Computed values

crystal, symmetry, theory, result
YCu3P, "P4mm, No. 99", PBEsol, "C33 182.1 GPa; C44 73.26 GPa; ħω_p (directional average) 4.495 eV; bare in-plane plasma frequency ωp,ab 4.305 eV; c-axis unscreened plasma energy 4.853 eV; ρ0λ averaged over transport directions 14.86 10⁻¹⁶ Ω m²"
YCu3P2, P-3m1, HSE06, "C33 168.7 GPa; C44 38.78 GPa; νH 0.347; aggregate compressional wave velocity VP 5.139 km s⁻¹; speed of sound (shear waves, polycrystal) 2.486 km s⁻¹; ΘD (elastic) 336.6 K"
MgZr6Al, "P4/mmm, No. 123", PBEsol, "C33 140.8 GPa; C44 68.30 GPa; νH 0.270; aggregate compressional wave velocity VP 5.264 km s⁻¹; speed of sound (shear waves, polycrystal) 2.957 km s⁻¹; ΘD (elastic) 355.4 K"
In3Al2N5, I-4m2, r2SCAN, "C33 214.5 GPa; C44 102.1 GPa; νH 0.302; empirically estimated Vickers hardness 11.41 GPa; aggregate compressional wave velocity VP 6.754 km s⁻¹; speed of sound (shear waves, polycrystal) 3.600 km s⁻¹"
CaSr2Sb2, "P-3m1, No. 164", LDA, "C33 55.31 GPa; C44 21.29 GPa; νH 0.315; aggregate compressional wave velocity VP 3.596 km s⁻¹; speed of sound (shear waves, polycrystal) 1.869 km s⁻¹; ΘD (elastic) 191.6 K"
Al6P3AsSb2, P3m1, PBEsol, "C33 139.5 GPa; C44 32.08 GPa; νH 0.273; empirically estimated Vickers hardness 5.651 GPa; aggregate compressional wave velocity VP 5.963 km s⁻¹; speed of sound (shear waves, polycrystal) 3.333 km s⁻¹"
MgCd2Se3, "P-3m1, No. 164", r2SCAN, "C33 117.3 GPa; C44 36.00 GPa; νH 0.275; aggregate compressional wave velocity VP 4.408 km s⁻¹; speed of sound (shear waves, polycrystal) 2.456 km s⁻¹; ΘD (elastic) 289.5 K"
Si3GeSn2, I-4m2, LDA, "C33 113.2 GPa; C44 54.71 GPa; νH 0.234; empirically estimated Vickers hardness 6.748 GPa; aggregate compressional wave velocity VP 5.407 km s⁻¹; speed of sound (shear waves, polycrystal) 3.185 km s⁻¹"